First-principles data

- F8 Mg1 Sr1 Zn2(100) surface [Cmmm], 10.1 Å thick film: HISS calculated bandgap 7.06 eV
- Ge6 Rh7 Sc4 [Im-3m], Si_Ge defect, substituted fraction x = 1/12: hybrid DFT (HSE06) near-Fermi-level density of states (DOS, window half-width ≈ 0.4 eV) 0.329 states/eV per atom